r²SCAN gives a Se substitutional on C in rhombohedral beta-CuCNS (12.5% Se) a cell parameter a of 3.820 Å, a length of lattice vector c of 16.43 Å, a d_avg (doped site to nearest atom) of 1.668 Å and a lattice volume change on a per-atom basis of 1.410 %.

r²SCAN predicts that MgCd₂HgSe₄ (I-42m, #121) has an atomic volume of 28.4 Å3/atom.

PET-MAD-S 1.6 (machine-learned potential) predicts that HfZr2Ru3 (P-3m1) has an atomic volume of 17.4 Å3/atom.

PBEsol gives the (110) facet of Li₄IrO₅ (I4/m, #87) (9.4 Å film) a workfunction of 4.59 eV.

PBEsol predicts that the (001) facet of Sn₄S₅ (I4/m, #87) (5.5 Å film) has a workfunction of 4.64 eV.

r²SCAN+SOC predicts that La₃Ir₃Ga₂ (P2₁/m, #11) has a density of electronic states g(E) within roughly 0.4 eV on either side of the Fermi level of 0.627 states/eV per atom.

LDA gives a sheet of GeO (Pmn21) (2 layers) an IP of 5.38 eV.

PBEsol+SOC gives PuPd₂Si₂ (I4/mmm, #139) (remark: not the ground state) a density of electronic states g(E) within roughly 0.2 eV on either side of the Fermi level of 1.556 states/eV per atom, a largest local spin magnetic moment μ_spin of 4.524 μB and a maximum absolute local orbital moment of 2.771 μB.

PBEsol+DMFT predicts that a (010) slab of IrRhAl₄ (about 7 Å thick (on the ordered crystal's own axes), with Pt for the outermost Al) has a largest persistent d-electron local moment in the paramagnet of 0.131 μB, a largest instantaneous d-electron local moment of 1.154 μB and a quasiparticle mass renormalization of 1.056.

HSE06 predicts that the (010) facet of Mn₂Rh₃Si (Cmmm, #65) (12.6 Å film) has a total magnetic moment per atom of 1.61 Bohr magnetons per atom.

r²SCAN predicts that the (11-20) facet of TiCoAl₂ (R-3m, #166) (6.9 Å film) has a calculated E_gap of 0.00 eV.

r²SCAN+D3(BJ)-ATM gives the (001) surface of KAuS3 (C2/c) (13.8 Å film) a calculated minimum direct band gap of 2.272 eV.

PBEsol gives the (101) facet of GdZnSn₂ (P4/nmm, #129) (11.9 Å film) a workfunction of 4.37 eV.

PBEsol gives a Ni substitutional on Fe in FePd₇ (Fm-3m, #225) (1 in 4) a substitutional energy of 0.43 eV.

PBEsol predicts that a Li substitutional on Ga in TiMo₂GaC₂ (P6₃/mmc, #194) (1 in 8) has a density of electronic states g(E) within roughly 0.4 eV on either side of the Fermi level of 0.407 states/eV per atom.

SOGGA gives a neutral In vacancy (site 2 of 2) in In2Al2P3As (P3m1) (32-atom cell) (remark: doubtful) a cell spin magnetic moment of 0.969 μB.